Computed values

We ran DFT-LDA on Se-site Br (BrSe) (next to 2 In, 1 Sb and 1 Se) in InSbSe<sub>4</sub> (P2/m) (1 in 16) and found that its DOS near E<sub>F</sub> (about ±0.4 eV) is 0.475 states/eV per atom.

When Pt-site Fe (FePt) in MgCu2-type BaPt<sub>2</sub> (1 in 16) is calculated with r2SCAN+rVV10, the DOS near E<sub>F</sub> (about ±0.4 eV) is 0.493 states/eV per atom, the spin polarisation in the vicinity of the Fermi level is -18.63 %, the total spin magnetic moment of the cell is 2.731 μ_B and the maximum local spin moment is 3.177 μ_B.

When a neutral vacancy on the Y sublattice (VY) in Ca<sub>2</sub>YCu<sub>2</sub> (P4/mbm) (30-atom cell) is calculated with r2SCAN meta-GGA, the DOS near E<sub>F</sub> (about ±0.4 eV) is 0.699 states/eV per atom.

We ran r2SCAN meta-GGA on Sc-site Mg (MgSc) in ScCu<sub>2</sub>O<sub>4</sub> (C2/c) (1 in 4) (remark: doubtful: the cells may differ in a second way, such as a distortion that only some of them made, so their differences needn't come from the stated change) and found that its DOS near E<sub>F</sub> (about ±0.4 eV) is 0.244 states/eV per atom.

When Mo-site vanadium in TiMoAl<sub>4</sub> (I-4m2) (1 in 4) is calculated with r2SCAN meta-GGA, the DOS near E<sub>F</sub> (about ±0.4 eV) is 0.565 states/eV per atom.

When O-site F (FO) (5-fold site) in Mg<sub>6</sub>FeO<sub>8</sub> (Fm-3m) (1 in 16) is calculated with optB88-vdW, the DOS near E<sub>F</sub> (about ±0.4 eV) is 0.234 states/eV per atom, the spin polarisation in the vicinity of the Fermi level is -96.30 %, the total spin magnetic moment of the cell is 5 μ_B and the maximum local spin moment is 2.730 μ_B.

We ran r2SCAN+SOC on Zn-site Ga (GaZn) in Ca<sub>2</sub>MgZn<sub>3</sub> (R-3m) (1 in 12) and found that its DOS near E<sub>F</sub> (about ±0.4 eV) is 0.531 states/eV per atom.

When Ti2NbPt3 (Imma) is calculated with DFT (PBEsol), the DOS near E<sub>F</sub> (about ±0.4 eV) is 0.831 states/eV per atom, the spin polarisation in the vicinity of the Fermi level is 0.53 %, the Hill shear modulus is 101.3 GPa, the aggregate Young's modulus Y (VRH) is 264.9 GPa, the maximum local spin moment is 0.168 μ_B and the ν<sub>H</sub> is 0.307.

When a neutral Mg-on-Al antisite (12-fold site) in SrMg7Al5 (Cm) (26-atom cell) is calculated with HSE06 hybrid DFT, the DOS near E<sub>F</sub> (about ±0.4 eV) is 0.333 states/eV per atom.

We ran HISS on Pt-site Au (AuPt) (site 2 of 3) in SrPt<sub>3</sub> (C2/m) (1 in 27) and found that its DOS near E<sub>F</sub> (about ±0.4 eV) is 0.415 states/eV per atom.

When Bi-site Sb (SbBi) in Au<sub>4</sub>In<sub>7</sub>Bi (P-43m) (1 in 4) is calculated with DFT (PBEsol) (remark: doubtful), the DOS near E<sub>F</sub> (about ±0.4 eV) is 0.312 states/eV per atom.

When Pd-site Cu (CuPd) in BaPdAg<sub>2</sub>Ga<sub>4</sub> (R-3m) (1 in 4) is calculated with DFT (PBEsol), the DOS near E<sub>F</sub> (about ±0.4 eV) is 0.403 states/eV per atom.

We ran HSE06 hybrid DFT on neutral antisite Ni on the S sublattice (NiS) (next to 1 Ni and 3 Rh) in Rh<sub>5</sub>NiS<sub>8</sub> (I-4m2) (28-atom cell) and found that its DOS near E<sub>F</sub> (about ±0.4 eV) is 0.420 states/eV per atom.

We ran r2SCAN meta-GGA on Zn-site Li (LiZn) in Rh<sub>4</sub>ZnGe<sub>2</sub> (P4/mmm) (1 in 4) and found that its DOS near E<sub>F</sub> (about ±0.4 eV) is 0.365 states/eV per atom.

When LaY<sub>2</sub>Al<sub>9</sub> (C2/m) is calculated with optB88-vdW, the DOS near E<sub>F</sub> (about ±0.4 eV) is 0.496 states/eV per atom.

We ran HSE06 hybrid DFT on La<sub>2</sub>ZnGe (Fm-3m) and found that its DOS near E<sub>F</sub> (about ±0.4 eV) is 0.517 states/eV per atom.

When a neutral Hf-on-Ti antisite (site 2 of 3) in Hf2Ti3VN6 (Pm) (24-atom cell) is calculated with DFT (PBEsol) (remark: doubtful: it relaxed to a cell whose proportions differ from the given one's by over 8%), the DOS near E<sub>F</sub> (about ±0.4 eV) is 0.468 states/eV per atom, the spin polarisation in the vicinity of the Fermi level is 12.80 %, the total spin magnetic moment of the cell is 1.941 μ_B and the maximum local spin moment is 0.794 μ_B.

When CuAl6 (R-3) is calculated with HSE06 hybrid DFT, the DOS near E<sub>F</sub> (about ±0.4 eV) is 0.328 states/eV per atom.

When Bi-site Pb (PbBi) in Pd<sub>3</sub>Bi<sub>3</sub>Sb (R-3) (1 in 12) is calculated with vdW-DF-C09, the DOS near E<sub>F</sub> (about ±0.4 eV) is 0.461 states/eV per atom.

We ran vdW-DF2 on HfNiAl<sub>5</sub> (P4/mmm) and found that its DOS near E<sub>F</sub> (about ±0.4 eV) is 0.373 states/eV per atom.

When WPdSi (Pnma) is calculated with DFT (PBEsol), the DOS near E<sub>F</sub> (about ±0.4 eV) is 0.604 states/eV per atom.

When Sn-site Al (AlSn) in Au<sub>3</sub>In<sub>4</sub>Sn<sub>2</sub> (P-3m1) (1 in 8) is calculated with r2SCAN meta-GGA, the DOS near E<sub>F</sub> (about ±0.4 eV) is 0.319 states/eV per atom.

We ran HSE03 on Y<sub>2</sub>Ni<sub>2</sub>Si (C2/m) and found that its DOS near E<sub>F</sub> (about ±0.4 eV) is 0.512 states/eV per atom.

We ran r2SCAN meta-GGA on Cu-site Zn (ZnCu) in ScCu<sub>4</sub>Sn (F-43m) (1 in 16) and found that its DOS near E<sub>F</sub> (about ±0.4 eV) is 0.577 states/eV per atom.

When LaYNi<sub>4</sub>Sn<sub>2</sub> (P-6m2) is calculated with HSE06 hybrid DFT, the DOS near E<sub>F</sub> (about ±0.4 eV) is 0.482 states/eV per atom.

When Fe-site Mn (MnFe) in Ba<sub>2</sub>RuFeO<sub>6</sub> (Fm-3m) (1 in 4) is calculated with v2-sregTM (remark: not the ground state), the DOS near E<sub>F</sub> (about ±0.4 eV) is 0.358 states/eV per atom, the spin polarisation in the vicinity of the Fermi level is 46.10 %, the total spin magnetic moment of the cell is 28.04 μ_B and the maximum local spin moment is 3.746 μ_B.

We ran r2SCAN+SOC on neutral antisite Bi on the Ga sublattice (BiGa) (12-fold site) in Sr<sub>5</sub>Ga<sub>5</sub>Bi (P-6m2) (33-atom cell) and found that its DOS near E<sub>F</sub> (about ±0.4 eV) is 0.362 states/eV per atom.

When Zr<sub>3</sub>AlO (Cmcm) is calculated with r2SCAN meta-GGA, the DOS near E<sub>F</sub> (about ±0.4 eV) is 0.547 states/eV per atom.

We ran HSE06 hybrid DFT on YZn<sub>2</sub>Ga<sub>2</sub> (I4/mmm) (remark: doubtful: differences from other cells or methods may come from unequal k-meshes, smearings or other settings) and found that its DOS near E<sub>F</sub> (about ±0.4 eV) is 0.205 states/eV per atom.

We ran HSE06 hybrid DFT on the neutral H interstitial (H<sub>i</sub>) in Ti<sub>5</sub>Ge<sub>3</sub> (Fmmm) (32-atom cell) and found that its DOS near E<sub>F</sub> (about ±0.4 eV) is 0.706 states/eV per atom.

We ran AM05 on W<sub>2</sub>B (I4/mcm) and found that its DOS near E<sub>F</sub> (about ±0.4 eV) is 0.550 states/eV per atom.

When a neutral vacancy on the Sc sublattice (VSc) (13-fold site) in Sc<sub>3</sub>Co<sub>2</sub>Ga (P4/mmm) (24-atom cell) is calculated with rev-vdW-DF2, the DOS near E<sub>F</sub> (about ±0.4 eV) is 0.582 states/eV per atom, the spin polarisation in the vicinity of the Fermi level is 1.64 % and the maximum local spin moment is 0.441 μ_B.